Compound  Space group  System  Method  Remark  Result
Zr2N2O  C2/m  -  BLYP  -  calculated direct gap E_g,dir 2.051 eV
BaHf4S8  #166  neutral hafnium self-interstitial, 26-atom supercell  PBEsol  doubtful: this method may have relaxed the cell to another structure than the given one  electronic DOS in a window of about ±0.4 eV centered on the Fermi energy 0.383 states/eV per atom
KOsOCl4  #12  2D form, 2-layer slab  r²SCAN+D3(BJ)  doubtful  near-E_F spin polarization -58.01 %; maximum local spin moment 0.214 μB
In6AlP6Sb  #160  neutral indium vacancy (site 3 of 6), supercell size: 42 atoms, reference: pure elements  PBEsol  doubtful: it relaxed to a cell whose proportions differ from the given one's by over 8%  ΔE_f 0.90 eV
Zr4AuIn3  #123  tantalum substituting for zirconium (next to 8 In and 4 Zr), substitution level 1/16  rev-vdW-DF2  -  electronic DOS in a window of about ±0.4 eV centered on the Fermi energy 0.670 states/eV per atom
La3ZnO6  #36  neutral zinc antisite on the lanthanum site (site 1 of 2), supercell size: 40 atoms, reference: pure elements  PBEsol  -  ΔE_f 8.75 eV
Mn5Si3-type Zr5Si3  P63/mcm  Pb substituting for Si, 16.7% Pb  HSE06  -  electronic DOS in a window of about ±0.4 eV centered on the Fermi energy 0.393 states/eV per atom
TiPd6Bi  #123  neutral bismuth vacancy, 32-atom supercell  PBEsol  -  electronic DOS in a window of about ±0.4 eV centered on the Fermi energy 0.540 states/eV per atom
Ag5Al(010)  #65  6.0 Å thick film  PBEsol  doubtful  workfunction 4.46 eV
MoAs2  #36  neutral arsenic vacancy (5-fold site), 36-atom supercell  PBEsol  -  electronic DOS in a window of about ±0.4 eV centered on the Fermi energy 0.487 states/eV per atom
Ti5Co  #194  neutral titanium vacancy (12-fold site), 36-atom supercell, Ti-rich conditions  LDA  doubtful: it includes the strain energy of another functional's geometry  ΔE_f 2.30 eV
CsHgBiF6(11-20)  #149  6.2 Å thick film  LDA  -  calculated band gap 4.27 eV
Hf6TiMnPd4  #107  -  PBEsol  not the ground state  electronic DOS in a window of about ±0.4 eV centered on the Fermi energy 0.809 states/eV per atom; near-E_F spin polarization 9.86 %; maximum local spin moment 3.087 μB; formation energy referenced to the P4mm phases of Hf3TiPd2 and Hf3MnPd2 30.07 meV atom⁻¹
ZrNb2Si2C5  #156  aluminum substituting for silicon (site 2 of 2), substitution level 1/8  r2SCAN  -  electronic DOS in a window of about ±0.4 eV centered on the Fermi energy 0.225 states/eV per atom
HgMnO3  #148  neutral mercury vacancy, 40-atom supercell  HSE06  -  calculated largest energy gap near the Fermi level 1.902 eV; calculated E_LUMO − E_HOMO 0.446 eV; total magnetic moment per cell 2 μB; maximum local spin moment 2.781 μB
Cu2FeAlO4(10-10)  #164  9.8 Å thick film  r2SCAN  -  conduction band minimum below the vacuum level 4.72 eV